Calculated properties

Calculations on the Si self-interstitial neighboring a substitutional Sb atom in Si (net magnetization 1 μB (q = 0), 0 μB (q = -1)) with HSE (remark: it has rearranged away from the named sites) yield an acceptor level (0/-1) above Ev of 0.83 eV and an acceptor level (0/-1) below Ec of 0.31 eV.
Calculations on Sc on Si's site next to a vacancy of Si in 4H-SiC (P63mc) (on the hexagonal site of Si and the quasi-cubic site of Si, net spin 2 μB at charge -1 and 3 μB at charge -2, in a metastable form at charge -1) with DD-r²SCAN (remark: the same atoms are lower as another defect; may be a broken-symmetry spin state; the spin is unsure; the pair isn't bound at some charges) yield a double acceptor level (-1/-2) above Ev of 1.87 eV and a double acceptor level (-1/-2) below Ec of 1.64 eV.
Calculations on a Pd interstitial in YAG (Al5Y3O12) (#230) with r²SCAN with HSE06 band edges (remark: a lower state may be missing; less sure for a partly filled d or f shell; the host's gap may be too narrow) yield a double donor level (+2/+1) above Ev of 2.67 eV, a double donor level (+2/+1) below Ec of 3.58 eV, a donor level (+1/0) above Ev of 3.37 eV and a donor level (+1/0) below Ec of 2.88 eV.
Calculations on Ge_i in amorphous Si4O5N2 (averaged over the lowest-energy site in each cell) with r²SCAN+rVV10 on r²SCAN geometries (remark: not checked against measurements; a learned potential made the glass; charge or spin leaves the guest in some cells) yield a double donor level (+2/+1) above Ev of 1.52 eV and a donor level (+1/0) above Ev of 1.71 eV.
With DD-r²SCAN, we obtain for Zn on the Ga site neighboring Cd on the Ga site in GaN (ground-state configuration in each charge state) (remark: not checked against measurements) an acceptor level (0/-1) above Ev of 0.65 eV, a shift per unit pressure of the (0/-1) defect level measured from the valence band edge, ET − EV of 1 meV/GPa and a pressure coefficient of the energy separation from the (0/-1) level up to the CBM of 37 meV/GPa.
With r²SCAN+rVV10 with HSE06 band edges, we obtain for a W interstitial in tetragonal AlGaSb2 (#115) (alloy with an ordered atomic arrangement) (remark: a lower state may be missing; spin-orbit coupling matters here, and is left out; less sure for a partly filled d or f shell; a charge may not be stable) a double donor level (+2/+1) above Ev of 0.13 eV and a double donor level (+2/+1) below Ec of 0.96 eV.
With DD-r²SCAN, we obtain for W on the Hf site neighboring Ga on the Hf site in ZrHfO4 (#7) (ordered phase of the alloy, minimum-energy defect configuration at each q) (remark: not checked against measurements) a donor level (+1/0) above Ev of 3.62 eV, a shift per unit pressure of the (+1/0) defect level measured from the valence band edge, ET − EV of 5 meV/GPa and a pressure coefficient of the energy separation from the (+1/0) level up to the CBM of 8 meV/GPa.
With DD-RSH-CAM, we obtain for Pb on Cd's site in zinc-blende CdS (F-43m) (remark: spin-orbit coupling matters here, and is left out) a double donor level (+2/+1) above Ev of 0.95 eV, a double donor level (+2/+1) below Ec of 1.73 eV, a donor level (+1/0) above Ev of 1.31 eV and a donor level (+1/0) below Ec of 1.37 eV.
Calculations on F on P's site in InAlP2 (P-4m2) with r²SCAN with HSE06 band edges (remark: a charge may not be stable) yield an acceptor level (0/-1) above Ev of 2.17 eV, an acceptor level (0/-1) below Ec of 0.10 eV, a double acceptor level (-1/-2) above Ev of 2.20 eV and a double acceptor level (-1/-2) below Ec of 0.07 eV.
Calculations on Ga on the Zr site neighboring C on the O site in monoclinic ZrO2 (#14) (ground-state configuration in each charge state) with r²SCAN (remark: its two charges lie on unlike sites or axes; not checked against measurements) yield a transition level (+1/-3) above Ev of 2.67 eV, a shift per unit pressure of the (+1/-3) defect level measured from the valence band edge, ET − EV of 20 meV/GPa and a pressure coefficient of the energy separation from the (+1/-3) level up to the CBM of -19 meV/GPa.
Calculations on Pt on Mg's site in MgAl2O4 spinel (Fd-3m) with DD-RSH-CAM (remark: spin-orbit coupling matters here, and is left out; less sure for a partly filled d or f shell; the host's gap may be too wide) yield a double acceptor level (-1/-2) above Ev of 6.59 eV and a double acceptor level (-1/-2) below Ec of 2.65 eV.
With r²SCAN with HSE06 band edges, we obtain for Co on Al's site in Ga3AlP4 (P-43m) (an ordered alloy) (remark: less sure for a partly filled d or f shell; a charge may not be stable; this method missed its lab check) a double acceptor level (-1/-2) above Ev of 2.13 eV and a double acceptor level (-1/-2) below Ec of 0.15 eV.
Calculations on N on the O site in rhombohedral perovskite AlLaO3 (spin-polarized, total moment 0 μB at charge state +3 and 1 μB at charge state +2, not the lowest-energy structure but a metastable one at charge state +2) with r²SCAN (remark: it has rearranged away from the named sites; one charge is never the lowest (negative U); this method missed its lab check) yield a triple donor level (+3/+2) above Ev of 0.61 eV and a triple donor level (+3/+2) below Ec of 3.78 eV.
With DD-RSH-CAM, we obtain for an Ar interstitial in cubic La2O3 (remark: the carriers may be the host's own; a lower state may be missing; r2SCAN misplaces the host's 4f levels; a charge may not be stable; the host's gap may be too wide; the guest may have taken a host atom's site; this method missed its lab check) a double donor level (+2/+1) above Ev of 1.29 eV, a double donor level (+2/+1) below Ec of 4.93 eV, a donor level (+1/0) above Ev of 1.31 eV and a donor level (+1/0) below Ec of 4.91 eV.
With r²SCAN with HSE06 band edges, we obtain for Co on the Ga site in cubic AlGa7As8 (#216) (alloy with ordered site occupancy, 4a crystallographic site with 4 adjacent arsenic atoms, 2.46 Å away on average) (remark: spin-orbit coupling matters here, and is left out; less sure for a partly filled d or f shell; this method missed its lab check) an acceptor level (0/-1) above Ev of 0.22 eV and an acceptor level (0/-1) below Ec of 1.26 eV.
With HISS, we obtain for vanadium on the B site in c-BN (net magnetization 2 μB (q = 0), 3 μB (q = -1)) (remark: this method missed its lab check) an acceptor level (0/-1) above Ev of 5.91 eV and an acceptor level (0/-1) below Ec of 0.74 eV.
With r²SCAN, we obtain for Y_i in amorphous LaAlO3 (averaged over the lowest-energy site in each cell) (remark: not checked against measurements; a learned potential made the glass; charge or spin leaves the guest in some cells) a triple donor level (+3/+2) above Ev of 3.22 eV.
With HSE06 on r²SCAN geometries, we obtain for an extra Sn atom in organosilicate glass (SiCOH) with one methyl group to each Si (averaged over the lowest-energy site in each cell) (remark: not checked against measurements; the glass is a bond-switching model) a double donor level (+2/+1) above Ev of 2.24 eV and a donor level (+1/0) above Ev of 3.07 eV.
Calculations on C on the Zr site in zircon (ZrSiO4) with HSE (remark: the carriers may be the host's own; a charge may not be stable; the host's gap may be too narrow) yield a transition level (+4/+3) above Ev of 0.37 eV, a transition level (+4/+3) below Ec of 6.09 eV, a triple donor level (+3/+2) above Ev of 0.72 eV, a triple donor level (+3/+2) below Ec of 5.74 eV, a transition level (+2/0) above Ev of 1.09 eV and a transition level (+2/0) below Ec of 5.37 eV.
Calculations on Cu on the Hf site in zircon-type HfSiO4 with r²SCAN with HSE06 band edges (remark: less sure for a partly filled d or f shell; the host's gap may be too narrow; this method missed its lab check) yield a double acceptor level (-1/-2) above Ev of 2.13 eV and a double acceptor level (-1/-2) below Ec of 5.11 eV.
Calculations on Zr on the Al site neighboring Cl on the O site in sapphire (Al2O3) (ground-state configuration in each charge state) with r²SCAN (remark: the pair may not be bound; not checked against measurements) yield a double donor level (+2/+1) above Ev of 4.74 eV, a shift per unit pressure of the (+2/+1) defect level measured from the valence band edge, ET − EV of 7 meV/GPa and a pressure coefficient of the energy separation from the (+2/+1) level up to the CBM of 43 meV/GPa.
Calculations on interstitial Ta in MgZn7Se8 (F-43m) (an ordered alloy) with r²SCAN with HSE06 band edges (remark: a lower state may be missing; spin-orbit coupling matters here, and is left out; less sure for a partly filled d or f shell; a charge may not be stable; an unsure finite-size correction; the host's gap may be too narrow) yield a transition level (+5/+3) above Ev of 0.04 eV and a transition level (+5/+3) below Ec of 2.45 eV.
Calculations on a vacant N site neighboring C on the Si site in β-Si3N4 (3-fold Si-coordinated N site, mean distance 1.74 Å, total magnetic moment 1 μB for q = -2 and 0 μB for q = -3, metastable configuration for q = -2) with r²SCAN (remark: it has rearranged away from the named sites; the same atoms are lower as another defect; this method missed its lab check) yield a triple acceptor level (-2/-3) above Ev of 3.22 eV and a triple acceptor level (-2/-3) below Ec of 1.77 eV.
Calculations on Pb on W's site in free-standing monolayer 2H-WSe2 with r²SCAN+rVV10 (remark: such values missed their lab check) yield a double acceptor level (-1/-2) above Ev of 1.76 eV, a double acceptor level (-1/-2) below Ec of -0.06 eV and a vacuum-referenced (-1/-2) charge transition level of -3.58 eV.